First-principles data

LDA (VWN) gives tetragonal O4 U1 Y1 (space group I4_1/amd) (remark: doubtful) a density of electronic states g(E) within roughly 0.4 eV on either side of the Fermi level of 0.838 states/eV per atom and a spin polarization ratio near the Fermi energy of 73.64 %.